Computed values

Compound  Symmetry  Case  Functional  Result
tetragonal Fe3 Ni1 Ti8  P422, no. 89  -  DFT-PBEsol  lowest zone-center optical phonon frequency (negative if imaginary) 115.6 1/cm
ZrNbN2  P4/mmm  +3.38% shear strain between [110] and [001]  DFT-PBEsol  lowest zone-center optical phonon frequency (negative if imaginary) 160.1 1/cm
tetragonal Au1 In1 S2  I4̄2d, no. 122  keeping the AgInS₂ lattice  DFT-r2SCAN  lowest zone-center optical phonon frequency (negative if imaginary) -47.68 1/cm
cubic Hf3 O8 Sn1  P4̄3m, no. 215  -  DFT-PBEsol  lowest zone-center optical phonon frequency (negative if imaginary) 113.1 1/cm
tetragonal Cd1 Mg4 O5  I4/m, no. 87  -  DFT-PBEsol  lowest zone-center optical phonon frequency (negative if imaginary) 164.2 1/cm; average electronic part of the relative permittivity 3.757; average lattice thermal conductivity at room temperature 8.729 W/(m·K); κ_ph(300 K) perpendicular to the c axis 8.321 W/(m·K); c-axis component of the lattice thermal conductivity tensor at room temperature 9.546 W/(m·K); orientation-averaged phonon thermal conductivity at room temperature for isotopically pure material 8.880 W/(m·K)
monoclinic As1 Ca2 Mg2 P3 Sr2  Cm, no. 8  under +1.5% shear between [001] and [010]  DFT-PBEsol  lowest zone-center optical phonon frequency (negative if imaginary) 81.79 1/cm
orthorhombic Pt1 Rh1 V1 W1  Pmmm, no. 47  under +3% shear between [100] and [001]  PET-OMat-S (machine-learned potential)  lowest zone-center optical phonon frequency (negative if imaginary) 86.61 1/cm
monoclinic In4 N3 P1  Pm, no. 6  -  DFT-PBEsol  lowest zone-center optical phonon frequency (negative if imaginary) 58.36 1/cm
cubic Ir2 Mg1 Ta1  Fm3̄m, no. 225  -  DFT-PBEsol  lowest zone-center optical phonon frequency (negative if imaginary) 106.5 1/cm
tetragonal C1 Ga2 Ti6  P4/mmm, no. 123  ε = +2% along [001], all other strain components zero  DFT-PBEsol  lowest zone-center optical phonon frequency (negative if imaginary) 133.6 1/cm
trigonal Ga1 H6 Pb1 Tl1  P3m1, no. 156  -  PET-MAD-S 1.6 (machine-learned potential)  lowest zone-center optical phonon frequency (negative if imaginary) 45.75 1/cm
orthorhombic Cs2 F1 I3 V1  Immm, no. 71  ε_[010] = +1%, uniaxial  PET-OMat-S (machine-learned potential)  lowest zone-center optical phonon frequency (negative if imaginary) 27.55 1/cm